Compound; Space group; Case; Theory; Result
SiAsSe₃; No. 148; (01-18) surface plane, Se termination above Se, As (out of SiAs), Si (out of SiAs), Se, Se and Se; r2SCAN+rVV10; outer atoms move out from slab middle (Se) -0.35 Å
BaLaCuS₃; No. 62; (101) surface plane, Ba termination above S, S and S; r2SCAN; outer atoms move out from slab middle (Ba) -0.47 Å
BaLaZn₂Ge₂; No. 164; (10-11) surface plane, a half layer of La termination above Zn; r2SCAN; outer atoms move out from slab middle (La) -0.23 Å
La₅Co₂; No. 15; (001) surface plane, Co termination above La; r2SCAN; outer atoms move out from slab middle (Co) -0.26 Å
BaInGa; No. 12; (001) surface plane, Ba termination above In; r2SCAN; outer atoms move out from slab middle (Ba) 0.11 Å
Ba₅CaTe₆; No. 12; (131) surface plane, Te termination above Ba₅CaTe₄; r2SCAN+rVV10; outer atoms move out from slab middle (Te) -0.06 Å
K2NiF4-type Rb₂MgF₄; -; (116) surface plane, RbF termination above a half layer of F and Mg; r2SCAN; "outer atoms move out from slab middle (F) -0.11 Å; outer atoms move out from slab middle (Rb) 0.01 Å"
Cs₂HfF₆; No. 164; (0001) surface plane, Cs termination above 3 F; r2SCAN; outer atoms move out from slab middle (Cs) -0.16 Å
trirutile Bi₂MgO₆; -; (100) surface plane, 3 O termination above Bi₂Mg; r2SCAN; outer atoms move out from slab middle (O) 0.13 Å
Mg₄PdAu₃; No. 166; (10-11) surface plane, a half layer of Au termination above Mg, Au, Mg and Pd; r2SCAN; outer atoms move out from slab middle (Au) -0.25 Å
Sc₅Ag₄Si₆; No. 71; (100) surface plane, Sc₅Ag₄Si₆ termination above Sc₅Ag₄Si₆; r2SCAN; outer atoms move out from slab middle (Ag) -0.07 Å
RuO₃; No. 182; (10-12) surface plane, 2 O termination above Ru, 2 O and Ru; r2SCAN; outer atoms move out from slab middle (O) 0.36 Å
Ba2BiZrO6; P-1; (010) surface, ending in half a plane of Bi over O; r2SCAN; outer atoms move out from slab middle (Bi) -0.23 Å
GeBr₂F₁₀; No. 14; (010) surface plane, F termination above F and Br; r2SCAN+rVV10; outer atoms move out from slab middle (F) 0.16 Å
SrSiO₃; No. 2; (001) surface plane, 2 O termination above O; r2SCAN; outer atoms move out from slab middle (O) -0.08 Å
GdZnIn; No. 194; (0001) surface plane, a half layer of Gd termination above ZnIn; r2SCAN; outer atoms move out from slab middle (Gd) -0.31 Å